Computed values

1. Ca2RhPt3Ga4 in P-4m2, C_i^{×} center, 30 atoms per supercell: r²SCAN density of electronic states g(E) within roughly 0.4 eV on either side of the Fermi level 0.437 states/eV per atom
2. HfTi4N5 in I4/mmm, (110)-oriented surface, film 4.3 angstroms in thickness: r²SCAN (remark: doubtful) density of electronic states g(E) within roughly 0.2 eV on either side of the Fermi level 0.521 states/eV per atom
3. Au4Cu in I4/mmm: r²SCAN volume 16.3 A^3/atom
4. CaCu2Ge in P6_3/mmc, (10-10)-oriented surface, film 7.1 angstroms in thickness: HSE06 work function Φ 3.22 eV
5. Ti2ZnGe3 in Amm2: PBEsol E_form -0.48 eV per atom
6. K2LiAlP2 in Ibam: PET-OMAD-S (machine-learned potential) bulk modulus B0 30 GPa
7. Fr2SnI4 in I4/mmm, (100)-oriented surface, film 12.3 angstroms in thickness: MS0 ionization potential (IP) 4.66 eV
8. HfPtPd2 in I4/mmm, (100)-oriented surface, film 9.9 angstroms in thickness: LDA density of electronic states g(E) within roughly 0.2 eV on either side of the Fermi level 0.396 states/eV per atom
9. Mn2FeAl in F-43m, neutral Al vacancy, 32-atom cell: PBEsol (remark: doubtful: a reported test of magnetic order or of stability may not show what is said of it) net spin magnetic moment per cell 24.61 μB, max. atomic spin moment ms 2.188 μB
10. ScInAlN3 in P3m1, N_i^{×} center, relative to the pure elements, supercell of 48 atoms: MACE-MPA-0 (machine-learned potential) (remark: doubtful) E_form 2.02 eV
11. Ag4Al3 in P1, B_i^{×} center, 28 atoms per supercell: r2SCAN+SOC density of electronic states g(E) within roughly 0.4 eV on either side of the Fermi level 0.271 states/eV per atom
12. SrPdF6 in R-3m, O_F center, 1/24 substitution: r²SCAN net spin magnetic moment per cell 1 μB, max. atomic spin moment ms 0.797 μB
13. IrPtPd2Ge4 in Pm: mBEEF (remark: doubtful: it includes the strain energy of another functional's geometry) E_form -0.54 eV per atom
14. Zr3FeCu in C2/m, (100)-oriented surface, film 15.7 angstroms in thickness: optPBE-vdW (remark: doubtful: it includes the strain energy of another functional's geometry) surface energy σ 1.75 J/m^2
15. AgIn5 in I4/mcm, Cd_In center (9-fold site), 1/20 substitution: GAM (remark: doubtful: it includes the strain energy of another functional's geometry) substitution energy E_sub -0.04 eV
16. YZrAs in I4/mmm, (100) surface, 6.1 Å film: PET-OMAD-S (machine-learned potential) surface energy σ 1.41 J/m^2
17. Cd3ZnS3Se in Cm: SevenNet-l3i5+D3(BJ) (machine-learned potential) lowest zone-center optical phonon frequency (negative if imaginary) 31.02 1/cm
18. Ti3RhCo4Ir4 in P2/m: HSE12s (remark: doubtful: the cell isn't fully relaxed) magnetization M 0.70 Bohr magnetons per atom
19. Hg2Zn3S5 in Imm2: PET-OMat-S+D3(BJ) (machine-learned potential) E_form -0.58 eV per atom
20. Cu2ZnSiSe4 in Fmm2: LDA computed electronic band gap 0.29 eV [lab value: Cu2ZnSiSe4 (wurtz-stannite, Pmn21): band gap 2.2 eV (indirect, E parallel to c, extrapolated to 0 K)]
21. Cu6BiO8 in Fm-3m, C_i^{×} center, relative to the pure elements, supercell of 30 atoms: r2SCAN+D3(BJ) E_form 0.90 eV
22. HfCoSi in Pnma, Bi_Co center, 1/8 substitution: SOGGA11 substitution energy E_sub 3.60 eV
23. MgSnIn4Se8 in R3m, Mg_In^{×} center (4-fold site), 28 atoms per supercell: optPBE-vdW density of electronic states g(E) within roughly 0.4 eV on either side of the Fermi level 0.197 states/eV per atom
24. MgLaAgSi2 in I-4m2: TM (remark: doubtful: it includes the strain energy of another functional's geometry) E_form -0.53 eV per atom